Calculated properties

Crystal  Space group  Method  Remark  Density of states within about 0.4 eV of the Fermi level [states/eV per atom]
GeTe5  Cmcm, No. 63  DFT-PBEsol  doubtful  0.477
Cd7S6Te  R-3m, No. 166  DFT-r2SCAN  -  0.092